crystal & case & method & remark & transition level below conduction band (0/-2) [eV] & transition level below conduction band (0/-1) [eV] & transition level below conduction band (-1/-2) [eV] \\
\hline
an interstitial O2 molecule in amorphous Ga-Zn oxide (Ga:Zn = 1:1) & at a site beside a void where it rests at charge 0 as a triplet O2 molecule, with O bonded to Zn at 2.36 Å, and O bonded to no metal & HSE06 hybrid DFT & a learned potential made the glass; not checked against measurements, and a related check on crystals missed; one site in one model & 0.95 & 1.08 & 0.82 \\